r²SCAN run on In2Sc3Y3 in Pmmm finished: yttrium 4d density of states at the Fermi energy per eV per yttrium atom = 0.73, scandium 3d density of states at the Fermi energy per eV per scandium atom = 0.97, indium 5s density of states at the Fermi energy per eV per indium atom = 0.005, indium 5p density of states at the Fermi energy per eV per indium atom = 0.19
r²SCAN run on Y4GeN3 in P63/mmc finished: yttrium 4d density of states at the Fermi energy per eV per yttrium atom = 0.20, germanium 4s density of states at the Fermi energy per eV per germanium atom = 0.011, germanium 4p density of states at the Fermi energy per eV per germanium atom = 0.22, nitrogen 2p density of states at the Fermi energy per eV per nitrogen atom = 0.013
r²SCAN run on IrFeS4 in P21/c finished: iron 3d density of states at the Fermi energy per eV per iron atom = 1.11, iridium 5d density of states at the Fermi energy per eV per iridium atom = 0.38, sulfur 3p density of states at the Fermi energy per eV per sulfur atom = 0.34
r²SCAN run on Hf2V3Ir in R-3m finished: hafnium 5d density of states at the Fermi energy per eV per hafnium atom = 0.21, vanadium 3d density of states at the Fermi energy per eV per vanadium atom = 0.53, iridium 5d density of states at the Fermi energy per eV per iridium atom = 0.14
r²SCAN run on PtNiTi2 in Pmmn finished: titanium 3d density of states at the Fermi energy per eV per titanium atom = 0.48, nickel 3d density of states at the Fermi energy per eV per nickel atom = 0.20, platinum 5d density of states at the Fermi energy per eV per platinum atom = 0.12
r2SCAN+rVV10 run on BaBi2CuS4 in Cmcm finished: barium 5d density of states at the Fermi energy per eV per barium atom = 0.041, bismuth 6s density of states at the Fermi energy per eV per bismuth atom = 0.003, bismuth 6p density of states at the Fermi energy per eV per bismuth atom = 0.42, copper 3d density of states at the Fermi energy per eV per copper atom = 0.008, sulfur 3p density of states at the Fermi energy per eV per sulfur atom = 0.049
r²SCAN run on InNiEr in P-62m finished: erbium 5d density of states at the Fermi energy per eV per erbium atom = 0.97, nickel 3d density of states at the Fermi energy per eV per nickel atom = 0.53, indium 5s density of states at the Fermi energy per eV per indium atom = 0.027, indium 5p density of states at the Fermi energy per eV per indium atom = 0.75
r²SCAN run on ordered Ni3In0.2Al0.8 in P4/mmm finished: nickel 3d density of states at the Fermi energy per eV per nickel atom = 0.59, indium 5s density of states at the Fermi energy per eV per indium atom = 0.11, indium 5p density of states at the Fermi energy per eV per indium atom = 0.13, aluminum 3p density of states at the Fermi energy per eV per aluminum atom = 0.13
r²SCAN run on Mg2Y2Ge3 in C2/m finished: yttrium 4d density of states at the Fermi energy per eV per yttrium atom = 0.36, germanium 4s density of states at the Fermi energy per eV per germanium atom = 0.012, germanium 4p density of states at the Fermi energy per eV per germanium atom = 0.54
r²SCAN run on Ga5AgCa2 in Cmcm finished: calcium 3d density of states at the Fermi energy per eV per calcium atom = 0.36, silver 4d density of states at the Fermi energy per eV per silver atom = 0.036, gallium 4s density of states at the Fermi energy per eV per gallium atom = 0.049, gallium 4p density of states at the Fermi energy per eV per gallium atom = 0.27
r²SCAN run on Ag2CuSc8 in C2/m finished: scandium 3d density of states at the Fermi energy per eV per scandium atom = 0.78, copper 3d density of states at the Fermi energy per eV per copper atom = 0.24, silver 4d density of states at the Fermi energy per eV per silver atom = 0.049
r²SCAN run on Ba2Pd6AlP in R-3m finished: barium 5d density of states at the Fermi energy per eV per barium atom = 0.052, palladium 4d density of states at the Fermi energy per eV per palladium atom = 0.094, aluminum 3p density of states at the Fermi energy per eV per aluminum atom = 0.036, phosphorus 3p density of states at the Fermi energy per eV per phosphorus atom = 0.17